DFT results

With LDA, we obtain for Hf₃InN₄ [Pm-3m, #221] a formation energy per atom of -1.52 eV/atom.
Calculations on B2 CoAl [Pm-3m] (at 5 GPa) with BLYP (remark: doubtful) yield a Fermi-surface average of v_F of 2.799 10⁵ m/s.
With GGA-PBE, we obtain for Sr2MgWO6 [I4/m] (at 5 GPa) (remark: doubtful) a harmonic mean of the directional hole effective masses of 1.908 mₑ.
With GGA-PBE, we obtain for Co7Sn4 [P-6m2] a calculated electronic band gap of 0.00 eV.
Calculations on VBrCl [Cm, #8] (external pressure of 1.5 GPa) with PBE0 yield a total magnetic moment per atom of 0.00 μB/atom.
Calculations on ThSi [P6₃/mmc, #194] (-3% uniaxial deformation along [0001]) with LDA yield a calculated electronic band gap of 0.00 eV.
Calculations on LiMn₂Te₄ [Fd-3m, #227] ((001)-layered antiferromagnetic order) with r²SCAN (remark: doubtful: it includes the strain energy of another functional's geometry) yield an E − E_FM (FM-initialized reference) of 56.58 meV per Mn atom.
Calculations on Ni₅ZnO₈ [F-43m, #216] with PBE+U yield a total magnetic moment per atom of 0.14 μB/atom.
Calculations on tetragonal BaTiO3 [P4mm] (-1% uniaxial strain along [001]) with GW (G₀W₀@PBEsol) yield a calculated electronic band gap of 3.39 eV. Experimentally, unstrained BaTiO3 (perovskite, P4mm) has a band gap of 3.3 eV (approximate).
Calculations on MgCd₂PAs [P3m1, #156] (+1.2% uniaxial deformation along [11-20]) with MACE-MPA-0 (machine-learned potential) yield a minimum optical phonon frequency ω_min at the Γ point (imaginary modes negative) of 63.67 cm-1.
With GGA-PBEsol, we obtain for FeB-type TiSi [Pnma] (-1% uniaxial strain along [010]) a minimum optical phonon frequency ω_min at the Γ point (imaginary modes negative) of 169.7 cm-1.
Calculations on Fe₃PtNi₄ [P4/mmm, #123] with MACE-MPA-0 (machine-learned potential) yield a volume per atom of 12.0 Å³ per atom.